Simulation summary

We ran r2SCAN+U on gadolinite-(Y) (Be2FeO10Si2Y2) (temp. 600 K) and found that its lattice thermal conductivity (a) is 3.5 W/(m K), its lattice thermal conductivity (b) is 3.4 W/(m K) and its lattice thermal conductivity (c) is 3.7 W/(m K).
When IrMgO6Ru [P-31c, No. 163] (temp. 600 K) is calculated with r2SCAN (remark: metallic, and in good metals electrons carry most of the heat; the lattice part leaves out scattering by electrons, so may be too high), the lattice thermal conductivity (a) is 8.3 W/(m K), the lattice thermal conductivity (b) is 8.3 W/(m K) and the lattice thermal conductivity (c) is 8.4 W/(m K).
When NiZrF6 [R-3] (at 300 K) is calculated with r2SCAN+U, the lattice thermal conductivity is 3.9 W/(m K), the isotopically pure lattice thermal conductivity is 3.9 W/(m K), the lattice thermal conductivity in 100 nm grains is 3.3 W/(m K), the lattice thermal diffusivity is 1.6 mm²/s, the isochoric heat capacity is 2.42 MJ/(m³ K) and the heat capacity weighted anharmonic linewidth percent of frequency is 3.4.
When AlCrCu2O4 [P-3m1, No. 164] (temp. 300 K) is calculated with r2SCAN+U, the lattice thermal conductivity is 54 W/(m K), the isotopically pure lattice thermal conductivity is 55 W/(m K), the lattice thermal conductivity in 100 nm grains is 25 W/(m K), the lattice thermal diffusivity is 19 mm²/s, the isochoric heat capacity is 2.90 MJ/(m³ K) and the heat capacity weighted anharmonic linewidth percent of frequency is 1.2.
When Cu2GeHgSTe3 [Cm, No. 8] (temp. 300 K) is calculated with r2SCAN+rVV10, the lattice thermal conductivity is 1.7 W/(m K), the isotopically pure lattice thermal conductivity is 1.7 W/(m K), the lattice thermal conductivity in 100 nm grains is 1.0 W/(m K), the lattice thermal diffusivity is 1.1 mm²/s, the isochoric heat capacity is 1.53 MJ/(m³ K) and the heat capacity weighted anharmonic linewidth percent of frequency is 2.9.
We ran r2SCAN+rVV10 on GaS3Te [P21/c, No. 14] (temp. 300 K) and found that its lattice thermal conductivity (a) is 0.67 W/(m K), its lattice thermal conductivity (b) is 0.93 W/(m K) and its lattice thermal conductivity (c) is 1.2 W/(m K).
We ran r2SCAN on Ag2AsCuS4 [I-4, No. 82] (temp. 300 K) and found that its lattice thermal conductivity is 0.44 W/(m K), its isotopically pure lattice thermal conductivity is 0.44 W/(m K), its lattice thermal conductivity in 100 nm grains is 0.41 W/(m K), its lattice thermal diffusivity is 0.24 mm²/s, its isochoric heat capacity is 1.82 MJ/(m³ K) and its heat capacity weighted anharmonic linewidth percent of frequency is 7.4.
When F12Hf3ORb2 [R-3m, No. 166] (temp. 300 K) is calculated with r2SCAN, the lattice thermal conductivity (a) is 1.5 W/(m K), the lattice thermal conductivity (b) is 1.5 W/(m K) and the lattice thermal conductivity (c) is 0.65 W/(m K).
We ran r2SCAN on CuRhS4Si [Imma, No. 74] (temp. 600 K) and found that its lattice thermal conductivity is 6.5 W/(m K), its isotopically pure lattice thermal conductivity is 6.5 W/(m K), its lattice thermal conductivity in 100 nm grains is 3.9 W/(m K), its lattice thermal diffusivity is 2.7 mm²/s, its isochoric heat capacity is 2.41 MJ/(m³ K) and its heat capacity weighted anharmonic linewidth percent of frequency is 2.4.
We ran r2SCAN on CuGeP3Si [Cm, No. 8] (temp. 300 K) and found that its lattice thermal conductivity is 28 W/(m K), its isotopically pure lattice thermal conductivity is 29 W/(m K), its lattice thermal conductivity in 100 nm grains is 9.4 W/(m K), its lattice thermal diffusivity is 15 mm²/s, its isochoric heat capacity is 1.91 MJ/(m³ K) and its heat capacity weighted anharmonic linewidth percent of frequency is 0.76.
We ran r2SCAN+rVV10 on AgAlTeSe [I212121] (at 300 K) and found that its lattice thermal conductivity is 0.65 W/(m K), its isotopically pure lattice thermal conductivity is 0.65 W/(m K), its lattice thermal conductivity in 100 nm grains is 0.55 W/(m K), its lattice thermal diffusivity is 0.45 mm²/s, its isochoric heat capacity is 1.43 MJ/(m³ K) and its heat capacity weighted anharmonic linewidth percent of frequency is 4.9.
When Zn2TiO4 (zinc orthotitanate) [Fd-3m, No. 227] (temp. 300 K) is calculated with r2SCAN, the lattice thermal conductivity is 9.4 W/(m K), the isotopically pure lattice thermal conductivity is 9.5 W/(m K), the lattice thermal conductivity in 100 nm grains is 5.3 W/(m K), the lattice thermal diffusivity is 3.1 mm²/s, the isochoric heat capacity is 3.04 MJ/(m³ K) and the heat capacity weighted anharmonic linewidth percent of frequency is 3.3.